Simulation summary

| Crystal | System | Method | Remark | Result |
|---|---|---|---|---|
| H-terminated Si(100)-(2×1), one H per dimer atom | etch step (*Ge)2(*GeH)SiF + HF(g) → (*Ge)(*GeH)SiF2 + *GeH (HF breaking the Si-Ge back bond; Ge in place of three of the site's Si neighbours), 1.18 nm² cell | ωB97M-V//r2SCAN+rVV10 | not checked against measurements | adsorption energy before reaction (negative if bound) -0.36 eV; ΔE from the separated reactants to the product -0.73 eV |
| clean GaN(11-20) | reaction GeH4(g) → GeH3* + H* (dissociative adsorption; GeH3 goes to the Ga atom and H to the N atom) at two bonded surface atoms (bare Ga and bare N), 1.14 nm² cell | rev-vdW-DF2//r2SCAN+rVV10 | not checked against measurements | reactant adsorption energy (negative if bound) -0.44 eV; ΔE_rxn (separated reactants → product) -1.56 eV |